Calculated properties

PBE+D3(BJ) predicts that Bi6PbS10 in #166 has a crystal density of 6.820 g/cc, a mean NN distance of 2.796 angstrom, a lattice constant a of 4.029 angstrom, a lattice parameter c of 92.56 angstrom and an average distance from the S site to the atoms in its nearest-neighbour shell of 2.863 angstrom.
hybrid DFT (HSE06) predicts that 4H-SiC in P63mc (started as P63mc (form 1)) has a calculated minimum direct energy gap of 4.417 eV. In experiments on SiC (cubic, F-43m), the smallest direct gap is 6.0 eV (300 K).
PET-OMat-S+D3(BJ) (machine-learned potential) predicts that 2H-Se2W has a lowest optical phonon frequency at Γ (imaginary shown as negative) of 22.09 cm⁻¹.
DFT (r2SCAN) predicts that Hf3TiN4 in Pm-3m (+1.5% uniaxial strain along [111]) has a mean atomic volume of 11 Å3/atom.
DFT (PBEsol) gives an isolated sheet of S3Sb2 (+2% uniaxial strain in its plane, at right angles to a shortest lattice vector, other dimensions held) an E_vac − E_CBM of 4.2 eV.
DFT (PBE) predicts that Ca2O4Sn in #55 (-1.5% uniaxial strain along [001], other dimensions held) (remark: without LO-TO splitting) has a highest phonon wavenumber at q = 0 (without LO–TO splitting) of 588 cm⁻¹.
rev-vdW-DF2 predicts that Co3Pd2Ge2Si3 in Cmmm has a calculated band-gap energy of 0.0 eV.
MACE-MPA-0 (machine-learned potential) gives Sc2AlN3 in P-3m1 (+2% uniaxial strain along [1-100]) a strain energy of 4.357 meV per atom and an applied uniaxial stress (σ > 0 for tension) of 6.542 GPa.
DFT (PBE) gives IrRu in #123 (+2.25% biaxial strain in the (001) plane) a lowest optical phonon frequency at Γ (imaginary shown as negative) of 138.7 cm⁻¹.
DFT (PBEsol) gives CaS3 in #25 (at 1 GPa) an average Fermi velocity of 13.54 10⁵ m/s.
SevenNet-l3i5 (machine-learned potential) gives HfN2V in #51 (Pmm2 order with 67% unlike pairs) a mean atomic volume of 10 Å3/atom.
PBE+U predicts that Eu3Ru3GaAl8 in P4/mmm has a lattice constant a of 6.576 angstrom and a lattice parameter c of 6.554 angstrom.
DFT (LDA) gives C2FeN2Te2 in #12 a formation energy from the elements of 0.3 eV/atom.
DFT (PBEsol) predicts that NZr in #194 (+1% uniaxial strain along [0001]) has a density of states N(E) averaged over approximately EF ± 0.2 eV of 0.275 states/eV per atom, a strain energy of 1.872 meV per atom and an applied uniaxial stress (σ > 0 for tension) of 4.831 GPa.
DFT (r2SCAN) predicts that Ge9Si2Sn in #8 (+1.5% uniaxial strain along [010]) has a lattice constant a of 14.95 angstrom, a b-axis length of 4.077 angstrom, a lattice parameter c of 9.603 angstrom, a crystal density of 4.896 g/cc, a mean NN distance of 2.447 angstrom and a minimum first-shell distance around Sn of 2.583 angstrom.
DFT (PBE) predicts that RuSi2 in Fm-3m has a crystal density of 5.707 g/cc, a mean NN distance of 2.458 angstrom, a lattice constant a of 5.678 angstrom and an avg. NN distance at the Ru site (8 neighbors) of 2.458 angstrom.